First-principles data

beta-magnesium dichloride, 2D sheet, 1L | rVV10 | ionisation energy: 8.30 eV